ordered Cd0.5Zn0.5Se0.5Te0.5 in P3m1, Ga on the Zn site (next to 1 Se and 3 Te), 1 in 8 | DFT (PBE) | a-axis lattice constant 4.380 Å | c-axis lattice parameter 14.41 Å | doped-site bond distance d_avg, averaged over the 4 nearest neighbours 2.679 Å | lattice volume change on a per-atom basis 1.435 %
Ga2AlB2N5 in Imm2 | DFT (PBE) | a-axis lattice constant 2.912 Å | b 14.55 Å | c-axis lattice parameter 4.241 Å
Zn6S4SeTe in P3m1, Bi substituting for Te, 1 in 4 | DFT (PBEsol) | a-axis lattice constant 3.888 Å | c-axis lattice parameter 19.38 Å | doped-site bond distance d_avg, averaged over the 4 nearest neighbours 2.614 Å | lattice volume change on a per-atom basis -0.028 %
Ag3Cu3In2 in Pmm2 | DFT (PBEsol) (remark: doubtful) | a-axis lattice constant 2.912 Å | b 8.519 Å | c-axis lattice parameter 5.333 Å | average nearest-neighbour interatomic distance 2.658 Å | Cu–neighbour distance averaged over the 10 closest atoms 2.735 Å
Ta2O5 in Cmmm, P on the O site (site 1 of 3), 1 in 20 | DFT (LDA) | a-axis lattice constant 3.840 Å | b 12.89 Å | c-axis lattice parameter 3.912 Å | doped-site bond distance d_avg, averaged over the 2 nearest neighbours 2.012 Å | lattice volume change on a per-atom basis 1.614 %
ordered Cd0.5Zn0.5SnO3 in R3, Sb on the Sn site (site 2 of 2), 1 in 8 | DFT (PBE) | a-axis lattice constant 5.493 Å | c-axis lattice parameter 14.78 Å | doped-site bond distance d_avg, averaged over the 6 nearest neighbours 2.054 Å | lattice volume change on a per-atom basis 1.060 %
YSc2N3 in P-3m1, Ge on the N site (next to 3 Sc and 3 Y), 1 in 12 | DFT (PBEsol) | a-axis lattice constant 3.300 Å | c-axis lattice parameter 8.162 Å | doped-site bond distance d_avg, averaged over the 6 nearest neighbours 2.527 Å | lattice volume change on a per-atom basis 5.435 %
ordered AlP0.5As0.5 in R3m, In on the Al site (next to 1 As and 3 P), 1 in 14 | DFT (r2SCAN) | a-axis lattice constant 3.961 Å | c-axis lattice parameter 19.40 Å | doped-site bond distance d_avg, averaged over the 4 nearest neighbours 2.566 Å | lattice volume change on a per-atom basis 1.545 %
Ti5Nb2C3N4 in R3m | DFT (PBE) | a-axis lattice constant 3.060 Å | c-axis lattice parameter 52.79 Å
chalcopyrite CdSnAs2 in I-42d | DFT (r2SCAN) | a-axis lattice constant 6.146 Å | c-axis lattice parameter 12.03 Å | volumetric mass density 5.569 g/cm³ | average nearest-neighbour interatomic distance 2.634 Å | shortest interatomic distance 2.626 Å; vs expt.: a = 6.092 Å (chalcopyrite, X-ray diffraction), density 5.716 g/cm³ (chalcopyrite, 298 K, X-ray)
MoSiC2 in P3m1, Ga on the Si site (site 1 of 2), 12.5% Ga | DFT (r2SCAN) | a-axis lattice constant 3.142 Å | c-axis lattice parameter 10.95 Å | doped-site bond distance d_avg, averaged over the 4 nearest neighbours 2.011 Å | lattice volume change on a per-atom basis 1.223 %
Cu2CdSnTe4 in I-42m, Zn on the Cu site, 1 in 8 | DFT (PBEsol) | a-axis lattice constant 6.269 Å | c-axis lattice parameter 12.20 Å | doped-site bond distance d_avg, averaged over the 4 nearest neighbours 2.651 Å | lattice volume change on a per-atom basis 1.146 %
ZrNbN2 in P-6m2 | DFT (PBE) | a-axis lattice constant 3.070 Å | c-axis lattice parameter 5.572 Å
Ga3AlN2P2 in Cmm2, Zn substituting for Ga (site 2 of 2), 8.33% Zn | DFT (PBEsol) | a-axis lattice constant 7.004 Å | b 6.881 Å | c-axis lattice parameter 5.034 Å | doped-site bond distance d_avg, averaged over the 4 nearest neighbours 2.206 Å | lattice volume change on a per-atom basis -0.385 %
ordered In0.25Ga0.5Al0.25P in Cm, Ge on the Ga site (site 2 of 2), 12.5% Ge | DFT (r2SCAN) | a-axis lattice constant 14.60 Å | b 3.922 Å | c-axis lattice parameter 6.841 Å | doped-site bond distance d_avg, averaged over the 4 nearest neighbours 2.428 Å | lattice volume change on a per-atom basis 0.401 %
NiCu2Al3 in P2/m | DFT (PBE) | a-axis lattice constant 5.111 Å | b 4.170 Å | c-axis lattice parameter 7.233 Å
VMoN2 in P-3m1 | DFT (PBE) | a-axis lattice constant 2.812 Å | c-axis lattice parameter 5.490 Å | volumetric mass density 7.725 g/cm³ | average nearest-neighbour interatomic distance 2.101 Å | shortest interatomic distance 2.075 Å
ordered MoS0.5Se0.5Te in P3m1 | r2SCAN+rVV10 | a-axis lattice constant 3.384 Å | c-axis lattice parameter 13.49 Å
TiAlAs in Fdd2 | DFT (PBE) | a-axis lattice constant 5.053 Å | b 8.891 Å | c-axis lattice parameter 8.542 Å | volumetric mass density 5.184 g/cm³ | average nearest-neighbour interatomic distance 2.648 Å | shortest interatomic distance 2.643 Å
Nb in Im-3m, substitutional Mn impurity, 3.12% Mn | DFT (LDA) | a-axis lattice constant 3.232 Å | doped-site bond distance d_avg, averaged over the 8 nearest neighbours 2.712 Å | lattice volume change on a per-atom basis -1.238 %
CdI2-type GeI2 in P-3m1 | rev-vdW-DF2 | a-axis lattice constant 4.244 Å | c-axis lattice parameter 6.898 Å | volumetric mass density 5.038 g/cm³ | average nearest-neighbour interatomic distance 3.018 Å | average interlayer spacing 6.899 Å; vs expt.: a = 4.249 Å (CdI2 type)
YLuO3 in P3m1, Ti on the Y site, 1 in 6 | DFT (PBE) | a-axis lattice constant 3.603 Å | c-axis lattice parameter 5.849 Å | doped-site bond distance d_avg, averaged over the 7 nearest neighbours 2.408 Å | lattice volume change on a per-atom basis -0.516 %
YBiTe3 in R3m, I on the Te site (next to 3 Bi and 3 Y), under +0.8% of biaxial strain in the (0001) plane, 8.33% I | PBE+D3(BJ) | a-axis lattice constant 4.358 Å | c-axis lattice parameter 30.73 Å | doped-site bond distance d_avg, averaged over the 6 nearest neighbours 3.361 Å | lattice volume change on a per-atom basis 0.664 %
CuPt-ordered GaAlAs2 in R3m, Ge substituting for As (next to 1 Al and 3 Ga), 1 in 14 | DFT (PBEsol) | a-axis lattice constant 4.014 Å | c-axis lattice parameter 19.83 Å | doped-site bond distance d_avg, averaged over the 4 nearest neighbours 2.442 Å | lattice volume change on a per-atom basis 0.253 %